Computed values

We ran DFT-r2SCAN on orthorhombic nickel germanide(010) in #62 (5.2 Å thick film) and found that its calculated band gap is 0.00 eV.